DFT results

The F–Zn complex (F_i–Zn_Ga) in α-gallium nitride (charge -1, Cs symmetry, local vibrational mode: the 5th highest of 6, in a phonon gap) was studied in r2SCAN (remark: its lab check passed, but had no case like this), where its harmonic wavenumber equals 435 cm-1 and its harmonic wavenumber (¹⁵N in place of ¹⁴N at an N 2.20 Å from the defect's F) equals 426 cm-1. Within r2SCAN+rVV10, a loss peak (mostly the O-H stretch of hydrogen-bonded OH bonded to Si) in the infrared difference spectrum (after less before, reacting groups only, field normal to the surface, 20 cm-1 line width) of the step Hf-O-H* + Hf(NMe2)4 → Hf-O-Hf(NMe2)3* + HNMe2 (earlier: HfCl4 binds at O-H and loses Cl as HCl, then H2O replaces the grafted group's Cl with OH, releasing HCl (three times)) on α-cristobalite SiO2(101) with 4.9 single silanols per nm² (1.6 nm² cell) (remark: such values missed their lab check in r2SCAN+rVV10; the product may have lower forms) is found to have a harmonic wavenumber of 3357 cm-1. Within rev-vdW-DF2, the band of the Ga-O stretch of OH bonded to Ga (4 modes per cell) at the reacting site after the step O-H* + MoO2Cl2 → O-MoO2Cl* + HCl on GaAs(110) passivated with one OH group on every outermost Ga and one H atom on every outermost As (1.4 nm² supercell) (remark: the product may have lower forms) is found to have a harmonic wavenumber (intensity-weighted mean) of 600 cm-1. A gain peak (mostly the umbrella of CH3 bonded to Si) in the infrared difference spectrum (after less before, reacting groups only, field normal to the surface, 20 cm-1 line width) of the step N-H* + SiMe3(NMe2) → N-SiMe2(NMe2)* + CH4 on β-Si3N4(0001) with 6.0 NH2/nm² and 6.0 NH/nm² (1.5 nm² supercell) was studied in r2SCAN+rVV10 (remark: such values missed their lab check in r2SCAN+rVV10; the product may have lower forms), where its harmonic wavenumber equals 1257 cm-1. The band of the in-plane vibration of H bonded to three Rh (the lower in wavenumber of 2 such; one mode per cell) at the reacting site before the step Me* + H* → CH4 (earlier: CH4 dissociates at a bond to H) on bare (111)-oriented Rh (1.0 nm² supercell) was studied in rev-vdW-DF2 (remark: such values missed their lab check in r2SCAN+rVV10), where its harmonic wavenumber equals 722 cm-1. Within rev-vdW-DF2, the band of the symmetric Si-C stretch of CH3 bonded to Si (mixed with the symmetric Si-O stretch of O bonded to two Si; one mode per cell) at the reacting site after the step O-H* + SiMe3(NMe2) → O-SiMe3* + HNMe2 on Si(100)-(2×1) with 0.5 ML OH and 0.5 ML H (one of each on every dimer, OH all on one side of the row) (1.2 nm² supercell) (remark: the product may have lower forms) is found to have a harmonic wavenumber of 633 cm-1. The B–B complex (B_Si–B_Si) in 4H-silicon carbide (4H polytype, charge -1, C1 symmetry, local vibrational mode: the 3rd highest of 5, mostly of atoms other than the defect's B and B, in a phonon gap) was studied in r2SCAN (remark: its lab check passed, but had no case like this), where its harmonic wavenumber equals 702 cm-1 and its harmonic wavenumber (¹⁰B in place of ¹¹B at both of the defect's B) equals 705 cm-1. The band of the scissor of CH2 bonded to two C (one mode per cell) at the reacting site after the step O-H* + Ru(EtCp)(dmpd) → O-Ru(EtCp)* + Hdmpd (dmpd = 2,4-dimethylpentadienyl) on hydroxylated monoclinic HfO2(-111) slab carrying 2.3 bridging and 2.3 terminal OH groups per square nanometer (1.3 nm² supercell) was studied in r2SCAN+rVV10 (remark: such values missed their lab check in r2SCAN+rVV10; the product may have lower forms), where its harmonic wavenumber equals 1454 cm-1. The band of the Si-Cl stretch of Cl bonded to Si (mixed with the symmetric Mo-Si stretch of Si bonded to Cl and three Mo; one mode per cell) at the reacting site after the step SiH2Cl2 → SiH2Cl* + Cl* on bare (110)-oriented Mo (1.1 nm² supercell) was studied in rev-vdW-DF2 (remark: such values missed their lab check in r2SCAN+rVV10; the product may have lower forms), where its harmonic wavenumber equals 564 cm-1. Within PBEsol, the band of the C-H stretch of CH bonded to two C and two Ru (one mode per cell) at the reacting site after the step RuCp2 → C10H9Ru* + H* (RuCp2 dissociates at a C-H bond of a ring) on Ru(0001), with a quarter layer of O in hcp hollows (2×2) (1.0 nm² cell) (remark: such values missed their lab check in r2SCAN+rVV10; the product may have lower forms) is found to have a harmonic wavenumber of 2946 cm-1. The H–Ge complex (H_i–Ge_La) in A-type lanthana (charge +2, C1 symmetry, local vibrational mode: the highest of 3 found about its light atoms, mainly a stretch of O-H) was studied in PBEsol at r2SCAN's lattice (remark: rough, as the stretch pulls hard on its neighbours), where its harmonic wavenumber equals 3143 cm-1. Within r2SCAN+rVV10, the band of the rock of CH2 bonded to C and N (mixed with the rock of CH3 bonded to C; 2 modes per cell) at the reacting site after the step Si-H* + Hf(NEtMe)4 → Si-Hf(NEtMe)3* + HNEtMe on H-passivated Si0.5Ge0.5(100)-2×1 surface with one H atom per dimer atom (1.2 nm² supercell) (remark: one random arrangement of the alloy; the product may have lower forms) is found to have a harmonic wavenumber (intensity-weighted mean) of 803 cm-1 and a harmonic wavenumber with D in place of H of 594 cm-1.